Calculated properties

According to r2SCAN with a full core hole, an O atom (neighbours In at 2.11 Å (which has 4 O), In at 2.19 Å (6 O), In at 2.27 Å (6 O), In at 2.45 Å (5 O); 2.59 Å from the defect) at an O vacancy (charge +2; the missing O was bonded to 3 In; nearest metals In at 2.3 Å, In at 2.5 Å, In at 2.6 Å, In at 2.6 Å and Ga at 3.5 Å) in amorphous In-Ga oxide (In:Ga = 3:1) (1 eV broadening, energy scale calibrated to ZnO's measured peak) (remark: not checked against measurements; a learned potential made the glass) has an oxygen K-edge photoabsorption cross section at peak 1 of 4 of 0.96 Mb, a X-ray absorption cross-section σ at the 2nd of 4 O K-edge peaks of 0.65 Mb, an O K-edge absorption cross section at the 3rd of 4 peaks of 0.64 Mb and a σ_abs at the 4th of 4 O K-edge maxima of 0.59 Mb. According to r2SCAN with a full core hole, an O atom (neighbours Ga at 1.86 Å (which has 5 O), Zn at 1.94 Å (4 O), Ga at 2.00 Å (5 O), Zn at 2.08 Å (4 O)) in a-In–Ga–Zn–O with cation ratio In:Ga:Zn = 3:1:2 (quenched structure 2, no defects, broadening of 1 eV, energy axis shifted so the ZnO peak matches experiment) (remark: not checked against measurements; a learned potential made the glass) has an oxygen K-edge photoabsorption cross section at peak 1 of 3 of 1.25 Mb, a X-ray absorption cross-section σ at the 2nd of 3 O K-edge peaks of 0.74 Mb and an O K-edge absorption cross section at the 3rd of 3 peaks of 0.49 Mb. At the LAK with a full core hole on r2SCAN geometries level, an O atom (neighbours Ga at 1.95 Å (which has 3 O), Ga at 1.96 Å (5 O), In at 2.06 Å (4 O); 2.37 Å from the defect) at an O vacancy (charge 0; the missing O was bonded to 2 In, 1 Ga and 1 Zn; nearest metals Ga at 1.4 Å, In at 2.0 Å, Zn at 2.5 Å, In at 2.7 Å and Zn at 3.2 Å) in InGaZnO4 (amorphous) (1 eV smearing, energy calibration from the experimental ZnO peak position) (remark: not checked against measurements; a learned potential made the glass) shows an oxygen K-edge photoabsorption cross section at peak 1 of 3 of 0.88 Mb, a X-ray absorption cross-section σ at the 2nd of 3 O K-edge peaks of 0.88 Mb and an O K-edge absorption cross section at the 3rd of 3 peaks of 0.50 Mb. According to LAK with a full core hole on r2SCAN geometries, an O atom (neighbours Ga at 1.88 Å (which has 4 O), In at 2.06 Å (4 O), In at 2.07 Å (5 O)) in a-In–Ga–Zn–O with cation ratio In:Ga:Zn = 10:1:1 (quenched structure 4, no defects, broadening of 1 eV, energy axis shifted so the ZnO peak matches experiment) (remark: not checked against measurements; a learned potential made the glass) has an oxygen K-edge photoabsorption cross section at peak 1 of 4 of 1.03 Mb, a X-ray absorption cross-section σ at the 2nd of 4 O K-edge peaks of 0.91 Mb, an O K-edge absorption cross section at the 3rd of 4 peaks of 0.50 Mb and a σ_abs at the 4th of 4 O K-edge maxima of 0.35 Mb. According to r2SCAN with half a core hole, an O atom (neighbours Zn at 1.90 Å (which has 5 O), In at 2.02 Å (5 O), In at 2.14 Å (6 O)) in amorphous In-Ga-Zn oxide (In:Ga:Zn = 5:1:3) (defect-free, quenched sample 4, 1 eV broadening, energy scale calibrated to ZnO's measured peak) (remark: not checked against measurements; a learned potential made the glass) has an oxygen K-edge photoabsorption cross section at peak 1 of 5 of 0.49 Mb, a X-ray absorption cross-section σ at the 2nd of 5 O K-edge peaks of 0.76 Mb, an O K-edge absorption cross section at the 3rd of 5 peaks of 0.86 Mb, a σ_abs at the 4th of 5 O K-edge maxima of 0.81 Mb and a σ_abs at the 5th of 5 O K-edge maxima of 0.52 Mb. According to r2SCAN with half a core hole, an O atom (neighbours Ga at 1.86 Å (which has 5 O), Ga at 1.89 Å (4 O), Ga at 1.89 Å (4 O)) in Ga2O3 (amorphous) (quenched structure 3, no defects, broadening of 1 eV, energy axis shifted so the ZnO peak matches experiment) (remark: not checked against measurements; a learned potential made the glass) has an oxygen K-edge photoabsorption cross section at peak 1 of 2 of 0.92 Mb and a X-ray absorption cross-section σ at the 2nd of 2 O K-edge peaks of 1.83 Mb. At the LAK with a full core hole on r2SCAN geometries level, the mean spectrum of 8 random O atoms in a-In–Ga–Zn–O with cation ratio In:Ga:Zn = 1:3:6 (quenched structure 2, no defects, broadening of 1 eV, energy axis shifted so the ZnO peak matches experiment) (remark: not checked against measurements; a learned potential made the glass) shows a peak photoabsorption cross section in the single-peaked O K-edge spectrum of 1.01 Mb. According to r2SCAN with half a core hole, an O atom (neighbours In at 2.06 Å (which has 4 O), In at 2.21 Å (4 O), In at 2.24 Å (5 O); 2.84 Å from the defect) at an O vacancy (charge 0; the missing O was bonded to 3 In; nearest metals In at 1.7 Å, In at 2.0 Å, In at 2.6 Å, In at 3.8 Å and In at 3.8 Å) in In2O3 (amorphous) (1 eV smearing, energy calibration from the experimental ZnO peak position) (remark: not checked against measurements; a learned potential made the glass; it may ionize in a larger cell) has an oxygen K-edge photoabsorption cross section at peak 1 of 5 of 0.75 Mb, a X-ray absorption cross-section σ at the 2nd of 5 O K-edge peaks of 0.98 Mb, an O K-edge absorption cross section at the 3rd of 5 peaks of 0.89 Mb, a σ_abs at the 4th of 5 O K-edge maxima of 0.55 Mb and a σ_abs at the 5th of 5 O K-edge maxima of 0.41 Mb. According to r2SCAN with a full core hole, an O atom (neighbours In at 2.07 Å (which has 5 O), In at 2.11 Å (5 O), In at 2.12 Å (5 O)) in a-In–Ga–Zn–O with cation ratio In:Ga:Zn = 3:1:1 (quenched structure 2, no defects, broadening of 1 eV, energy axis shifted so the ZnO peak matches experiment) (remark: not checked against measurements; a learned potential made the glass) has an oxygen K-edge photoabsorption cross section at peak 1 of 3 of 1.03 Mb, a X-ray absorption cross-section σ at the 2nd of 3 O K-edge peaks of 0.54 Mb and an O K-edge absorption cross section at the 3rd of 3 peaks of 0.79 Mb. According to r2SCAN with half a core hole, an O atom (neighbours Zn at 1.94 Å (which has 4 O), Zn at 2.05 Å (4 O), In at 2.15 Å (6 O), In at 2.21 Å (5 O)) in amorphous In-Ga-Zn oxide (In:Ga:Zn = 2:1:2) (defect-free, quenched sample 4, 1 eV broadening, energy scale calibrated to ZnO's measured peak) (remark: not checked against measurements; a learned potential made the glass) has a peak photoabsorption cross section in the single-peaked O K-edge spectrum of 1.23 Mb. At the LAK with a full core hole on r2SCAN geometries level, an O atom (neighbours Zn at 1.90 Å (which has 4 O), Zn at 2.04 Å (5 O), In at 2.09 Å (5 O), Zn at 2.22 Å (5 O)) in amorphous In-Zn oxide (In:Zn = 1:3) (defect-free, quenched sample 2, 1 eV broadening, energy scale calibrated to ZnO's measured peak) (remark: not checked against measurements; a learned potential made the glass) shows an oxygen K-edge photoabsorption cross section at peak 1 of 2 of 1.06 Mb and a X-ray absorption cross-section σ at the 2nd of 2 O K-edge peaks of 0.72 Mb. According to LAK with a full core hole on r2SCAN geometries, an O atom (of a hydroxyl; neighbours In at 2.22 Å (which has 6 O), In at 2.28 Å (5 O), In at 2.30 Å (5 O); H at 1.007 Å; 1.01 Å from the defect) at interstitial H (charge +1; as a hydroxyl; nearest metals In at 2.7 Å, Ga at 2.7 Å, In at 2.7 Å, In at 2.8 Å and In at 2.9 Å) in a-In–Ga–Zn–O with cation ratio In:Ga:Zn = 4:1:1 (1 eV smearing, energy calibration from the experimental ZnO peak position) (remark: not checked against measurements; a learned potential made the glass) has an oxygen K-edge photoabsorption cross section at peak 1 of 2 of 0.90 Mb and a X-ray absorption cross-section σ at the 2nd of 2 O K-edge peaks of 1.12 Mb. At the LAK with a full core hole on r2SCAN geometries level, an O atom (neighbours Ga at 1.89 Å (which has 4 O), Zn at 1.97 Å (4 O), Zn at 2.01 Å (4 O), Zn at 2.04 Å (4 O); 2.21 Å from the defect) at an O vacancy (charge +2; the missing O was bonded to 2 Ga and 1 Zn; nearest metals Ga at 1.7 Å, Zn at 1.9 Å, Ga at 1.9 Å, Zn at 3.3 Å and In at 3.3 Å) in a-In–Ga–Zn–O with cation ratio In:Ga:Zn = 1:1:2 (1 eV smearing, energy calibration from the experimental ZnO peak position) (remark: not checked against measurements; a learned potential made the glass; the structure isn't a minimum in HSE06; includes a lasting rearrangement of the glass) shows an oxygen K-edge photoabsorption cross section at peak 1 of 2 of 1.42 Mb and a X-ray absorption cross-section σ at the 2nd of 2 O K-edge peaks of 0.37 Mb. According to LAK with a full core hole on r2SCAN geometries, an O atom (of a hydroxyl; neighbours In at 2.13 Å (which has 6 O), In at 2.16 Å (5 O), Ga at 2.28 Å (6 O); H at 0.985 Å; 0.99 Å from the defect) at interstitial H (charge +1; as a hydroxyl; nearest metals In at 2.6 Å, Ga at 2.8 Å, In at 2.8 Å, Ga at 3.0 Å and Ga at 3.0 Å) in non-crystalline In-Ga oxide of metal composition In:Ga = 1:1 (1 eV smearing, energy calibration from the experimental ZnO peak position) (remark: not checked against measurements; a learned potential made the glass) has an oxygen K-edge photoabsorption cross section at peak 1 of 4 of 0.78 Mb, a X-ray absorption cross-section σ at the 2nd of 4 O K-edge peaks of 1.05 Mb, an O K-edge absorption cross section at the 3rd of 4 peaks of 1.14 Mb and a σ_abs at the 4th of 4 O K-edge maxima of 0.42 Mb. According to r2SCAN with a full core hole, an O atom (neighbours Ga at 1.83 Å (which has 4 O), Zn at 1.94 Å (4 O), Ga at 2.07 Å (5 O), In at 2.43 Å (6 O)) in a-In–Ga–Zn–O with cation ratio In:Ga:Zn = 1:3:2 (quenched structure 4, no defects, broadening of 1 eV, energy axis shifted so the ZnO peak matches experiment) (remark: not checked against measurements; a learned potential made the glass) has an oxygen K-edge photoabsorption cross section at peak 1 of 4 of 1.27 Mb, a X-ray absorption cross-section σ at the 2nd of 4 O K-edge peaks of 1.06 Mb, an O K-edge absorption cross section at the 3rd of 4 peaks of 0.38 Mb and a σ_abs at the 4th of 4 O K-edge maxima of 0.39 Mb. At the r2SCAN with half a core hole level, an O atom (of a hydroxyl; neighbours Zn at 2.13 Å (which has 4 O), In at 2.19 Å (6 O), In at 2.20 Å (6 O); H at 1.010 Å; 1.01 Å from the defect) at interstitial H (charge +1; as a hydroxyl; nearest metals Zn at 2.4 Å, Zn at 2.6 Å, In at 2.6 Å, In at 2.8 Å and In at 3.0 Å) in non-crystalline In-Zn oxide of metal composition In:Zn = 1:1 (1 eV smearing, energy calibration from the experimental ZnO peak position) (remark: not checked against measurements; a learned potential made the glass) shows an oxygen K-edge photoabsorption cross section at peak 1 of 3 of 0.68 Mb, a X-ray absorption cross-section σ at the 2nd of 3 O K-edge peaks of 0.79 Mb and an O K-edge absorption cross section at the 3rd of 3 peaks of 1.49 Mb.